First-principles data

Q: What does r2SCAN+rVV10 give for C2 Co1 Sc1 in P4/nmm?
A: The volume is 9.9 Å3/atom.

Q: What does PBEsol give for Fe5 Ga1 Ir6 in C2/m (remark: not the ground state)?
A: The theoretical density is 16.31 g/cm³, the average nearest-neighbor distance is 2.561 Å, the a-axis lattice constant is 12.84 Å, the lattice constant b is 5.352 Å, the length of lattice vector c is 4.457 Å and the β (conventional cell) is 93.17 deg.

Task: estimate the PET-OMat-S (machine-learned potential) result for Al3 Zn1 in C2/m.
Answer: VRH shear modulus G 21.54 GPa, E$_{VRH}$ 58.89 GPa, Poisson's ratio (Hill) 0.367, aggregate compressional wave velocity V$_P$ 5.221 km/s, polycrystalline transverse sound velocity 2.394 km/s and θ$_D$ from elastic constants 317.7 K

Q: What does rVV10 give for Pt2 S3 Se5 Ti2 in Pm?
A: The DOS near E$_F$ (about ±0.4 eV) is 0.313 states/eV per atom.

Q: What does LDA give for Co2 Ni3 Si10 in I4/mmm?
A: The DOS near E$_F$ (about ±0.4 eV) is 0.184 states/eV per atom.

Task: estimate the LDA result for the Fe3 Ni2 (1 0 0) surface in Pmna (8.0 Å film).
Answer: magnetization M 1.77 μB per atom

Q: What does r²SCAN give for the Co1 Fe6 (11$\bar{2}$0) surface in R$\bar{3}$ (15.7 Å film)?
A: The DOS near E$_F$ (about ±0.2 eV) is 0.573 states/eV per atom, the spin polarisation in the vicinity of the Fermi level is -54.16 % and the maximum atom-resolved spin moment is 2.984 Bohr magnetons.

Q: What does r2SCAN+SOC give for the (101) surface of ScSnTe in P4/nmm (11.1 Å film)?
A: The workfunction is 4.73 eV.